DFT (r2SCAN) predicts that the intermetallic Mg4ZnIn5 (1 1 0) surface (space group P4/mmm) (film thickness 6.7 Å) has an average distance from each atom to its closest neighbor of 3.075 Å, a film thickness measured between the outermost atomic centers of 4.875 Å and a closest atom–atom distance of 2.878 Å.